Calculated properties

PBEsol gives a V₂Ru(001) slab in Cmcm (film thickness 8.4 Å) a specific surface energy of 3.03 J m-2.
PET-OMat-S (machine-learned potential) predicts that a Hf₂Co₂In(100) slab in P4/mbm (film thickness 7.1 Å) has a specific surface energy of 1.64 J m-2.
PET-OMAD-S (machine-learned potential) predicts that the (100) surface of ZrNb2C2 in Immm (9.7 Å film) has a specific surface energy of 3.24 J m-2.
MS-B86bl gives the (11-20) surface of PdAuIn in R-3m (8.8 Å film) (remark: doubtful: it includes the strain energy of another functional's geometry) a specific surface energy of 0.71 J m-2.
r2SCAN gives a CoGa₂(001) slab in Cmcm (film thickness 12.1 Å) a specific surface energy of 1.50 J m-2.
PBEsol predicts that a MoPt₃Ni₃(0001) slab in P6₃/m (film thickness 10.7 Å) has a specific surface energy of 2.09 J m-2.
PBEsol+D3(BJ) gives a HgSe(100) slab in Pmn2₁ (film thickness 15.8 Å) (remark: doubtful: it includes the strain energy of another functional's geometry) a specific surface energy of 0.33 J m-2.
PBEsol+SOC predicts that a tetragonal rutile VO₂(101) slab (film thickness 4.8 Å) (remark: doubtful: it includes the strain energy of another functional's geometry) has a specific surface energy of 0.93 J m-2.